Simulation summary

KZnSb (#194) was studied in HSE06, where its calculated band gap equals 1.42 eV.